Q: What does HSE give for CsCd(NO2)3 (R3)?
A: The total magnetic moment per atom is 0.0 μB/atom.

Q: What does r²SCAN give for grattarolaite (Fe3O3(PO4))?
A: The total magnetic moment per atom is 0.0 μB/atom.

Task: estimate the r²SCAN result for rhombohedral Ba2SrV2O8 (R-3m, no. 166).
Answer: total magnetic moment per atom 0.0 μB/atom

Q: What does r²SCAN give for MnCuSn (P63mc)?
A: The total magnetic moment per atom is 1.3 μB/atom.

Task: estimate the r2SCAN+rVV10 result for Zn2NBr (Pna21).
Answer: total magnetic moment per atom 0.0 μB/atom

Task: estimate the HSEsol result for triclinic TlBi2Cl7 (P-1, no. 2).
Answer: total magnetic moment per atom 0.0 μB/atom

Task: estimate the r2SCAN+rVV10 result for cubic cadmium monoxide (F-43m, no. 216).
Answer: total magnetic moment per atom 0.0 μB/atom

Task: estimate the GGA-PBE result for monoclinic distrontium diborate (P2_1, no. 4).
Answer: total magnetic moment per atom 0.0 μB/atom

Q: What does r²SCAN give for rhombohedral Ba2BiNbO6 (R-3, no. 148)?
A: The total magnetic moment per atom is 0.0 μB/atom.

Q: What does r2SCAN+rVV10 give for tetragonal Cs2Ti2BeAs4 (P4_2/mcm, no. 132)?
A: The total magnetic moment per atom is 0.0 μB/atom.

Task: estimate the GGA-PBE result for cubic CrFe4Si3 (Im-3m, no. 229).
Answer: total magnetic moment per atom 0.0 μB/atom

Q: What does r2SCAN+rVV10 give for KTlCl4 (I-4)?
A: The total magnetic moment per atom is 0.0 μB/atom.

Q: What does r²SCAN give for GdMg6Ag (Fm-3m)?
A: The total magnetic moment per atom is 1.2 μB/atom.

Q: What does r²SCAN give for NbZn (P4/mmm)?
A: The total magnetic moment per atom is 0.0 μB/atom.

Task: estimate the r²SCAN result for Hg4OF6 (P63mc).
Answer: total magnetic moment per atom 0.0 μB/atom

Q: What does r²SCAN give for tetragonal Li7AsF4 (I4/mmm, no. 139)?
A: The total magnetic moment per atom is 0.0 μB/atom.

Q: What does GGA-PBE give for rhombohedral indium(III) molybdate (R3, no. 146)?
A: The total magnetic moment per atom is 0.0 μB/atom.

Q: What does r²SCAN give for orthorhombic Na2Li3AuS3 (Cccm, no. 66)?
A: The total magnetic moment per atom is 0.0 μB/atom.

Task: estimate the r²SCAN result for KOsO4 (I-4) (remark: the magnetic order is undecided).
Answer: total magnetic moment per atom 0.2 μB/atom

Q: What does r²SCAN give for Sr2GaMoO6 (R-3)?
A: The total magnetic moment per atom is 0.1 μB/atom.

Task: estimate the r2SCAN+rVV10 result for Sb3S4I (P21/m).
Answer: total magnetic moment per atom 0.0 μB/atom

Q: What does GGA-PBE give for cubic sodium metaantimonate (Fd-3m, no. 227)?
A: The total magnetic moment per atom is 0.0 μB/atom.

Q: What does r²SCAN give for 1T-zirconium(IV) selenide (P-3m1, no. 164)?
A: The total magnetic moment per atom is 0.0 μB/atom.

Task: estimate the r2SCAN+rVV10 result for monoclinic manganese nickel nitride (P2_1/m, no. 11).
Answer: total magnetic moment per atom 0.0 μB/atom

Q: What does r²SCAN give for cubic Y3MnN (Pm-3m, no. 221)?
A: The total magnetic moment per atom is 1.0 μB/atom.

Q: What does r²SCAN give for KYMgTe3 (Cmcm)?
A: The total magnetic moment per atom is 0.0 μB/atom.

Task: estimate the r²SCAN result for tetragonal Mn2Co4GaAs (P4/mmm, no. 123).
Answer: total magnetic moment per atom 1.3 μB/atom

Task: estimate the r²SCAN result for tetragonal Y2UOs2 (P4/mbm, no. 127).
Answer: total magnetic moment per atom 0.0 μB/atom

Q: What does r2SCAN+U give for monoclinic Co3Fe9O16 (P2, no. 3)?
A: The total magnetic moment per atom is 0.2 μB/atom.

Q: What does HSE give for cubic Zn3BeSe4 (P-43m, no. 215)?
A: The total magnetic moment per atom is 0.0 μB/atom.

Task: estimate the r²SCAN result for orthorhombic lithium iron arsenide (Pnma, no. 62).
Answer: total magnetic moment per atom 0.0 μB/atom

Q: What does r2SCAN+rVV10 give for cubic Cs2SiCl6 (Fm-3m, no. 225)?
A: The total magnetic moment per atom is 0.0 μB/atom.